Computed values

amorphous SiO2 with 4.1 OH per nm², reaction C8H11O2Si* + H2 → C8H12O2Si + H* at a full inhibitor layer of trimethoxy(phenyl)silane (bound by SiPh(OMe)3 + H* → SiC8H11O2* + CH4O; 2.1 per nm²), 1.45 nm² cell, gas at 10 Pa / transition-state theory on HSE06-D3(BJ)//r2SCAN+rVV10 (remark: r2SCAN+rVV10 missed its lab check on layers' densities and losses; one patch of a glass that a learned potential made; the slab has a lower form) / Arrhenius E$_a$ of the reaction from the adsorbed state at 250 °C 2.55 eV / decadic logarithm of the rate coefficient in s⁻¹ for reaction out of the adsorbed state at 250 °C -15.5 / base-10 logarithm of the reverse rate coefficient in s⁻¹ at 250 °C -0.5 / Arrhenius activation energy of the gaseous product's desorption step, 250 °C 0.69 eV / 250 °C desorption rate constant of the gaseous product, as log10(k/s⁻¹) 12.3 / log10 of the probability of reaction per gas-surface collision at 250 °C -27.7
ABC-type thermal ALD of Rh on Rh(111) (A = Rh(C2H4)2Cp, B = O$_3$, C = H$_2$), doses: 10 Pa for 2 s then 100 Pa for 10 s then 100 Pa for 10 s, with 5 s purges / a mean-field microkinetic model on optB88-vdW//rev-vdW-DF2 (worse than guessing on published processes) (remark: this model missed its lab check; the model has no sink for the precursor's carbon, so any that stays limits growth; no sign that the precursor is stable) / upper bound of the ALD temperature window, 50–400 °C scan 400 °C
bare α-Al2O3(0001), N atom (in C8H24N4Ta; bonded to 2 C and Ta; one of 2 alike) of reacted Ta(NMe2)5 (split into C8H24N4Ta (on Al and O) and C2H6N (on Al)), coverage 0.73 per nm² / r2SCAN ΔSCF on r2SCAN+rVV10 geometries (remark: its lab check passed, but had no case like this; other products may be lower) / N 1s BE (vs. E$_{vac}$ of the adsorbate-free surface, one-point calibration to experiment) 403.85 eV
β-Si3N4(0001) with 6.0 NH2 and 6.0 NH per nm², reaction N-MoCl4* + NH3 → N-MoCl3(NH2)* + HCl (co-reactant's ligand exchange; following N-H* + MoCl5 → N-MoCl4* + HCl; the grafted Mo is bonded to one N of the surface; one surface proton has also moved), 1.50 nm² cell / RPBE//r2SCAN+rVV10 (remark: not checked against measurements) / adsorption energy before reaction, E(adsorbed) − E(separated) -0.36 eV
short-circuited SrRuO$_3$/BaTiO$_3$/SrRuO$_3$ (001) capacitor with a tetragonal P4mm film and SrO-terminated electrodes, 17 cation planes thick, ending in TiO2, cubic perovskite SrRuO3 strained to fit the film, abrupt single-domain model, with Zr in place of all the outermost cations at its top interface, polarized away from the top interface / LDA on r2SCAN+rVV10 geometries (remark: not checked against measurements; a band edge is near the Fermi level in r2SCAN+rVV10, so carriers may spill into the film) / out-of-plane electric field in the film (negative when opposite to the polarization) -1.6 MV/cm
amorphous InGaZnO4 of low density (5.24 g/cm³), O atom (bonded to 1 In and 2 Ga; 3.45 Å from the defect) at an O vacancy holding one H (charge +1; as H on metal; the missing O was bonded to 2 Ga and 1 Zn; nearest metals Ga at 1.8 Å, Zn at 2.0 Å, Ga at 2.7 Å, Zn at 3.1 Å and Zn at 3.6 Å) / LAK on r2SCAN geometries (remark: such values missed their lab check; a learned potential made the glass) / nuclear quadrupole coupling constant C_Q of ¹⁷O 5.33 MHz
clean tungsten (110) surface, reaction HfCp(NMe2)3 → C11H22HfN3* + H* (by C-H scission; HfCp(NMe2)3 = (cyclopentadienyl)tris(dimethylamido)hafnium) at a full inhibitor layer of butanoic acid (bound by nPrCOOH → C4H7O* + O* + ½ H2; 4.0 per nm²), at a gas pressure of 10 Pa, in a 1.48 nm² simulation cell / transition-state theory on r2SCAN+rVV10 (remark: not checked against measurements; a product has no bond to the surface, and might desorb; with estimated vibrations) / base-10 logarithm of the reverse rate coefficient in s⁻¹ at 250 °C 9.1
gas-phase dissociation Hf(MeCp)2Me(OMe)⁻ → Hf(MeCp)Me(OMe)⁻ + MeCp / ωB97M-V//ωB97X-D3(BJ) (remark: not checked against measurements; more diffuse functions might bind the anion more; the ion is at best metastable) / 0 K dissociation energy 3.66 eV